Calculated properties

r²SCAN run on MnSrAsF in P4/nmm (remark: or more) finished: hole mass in the heaviest direction = 50 mₑ
r2SCAN+rVV10 run on In3AsSe3 in Pmm2 finished: hole mass in the heaviest direction = 43.44 mₑ, holes' distance to the next band at their edge = 0.73 eV, electrons' least distance to the next band, among the states near their edge = 1.50 eV, holes' least distance to the next band, among the states near their edge = 0.53 eV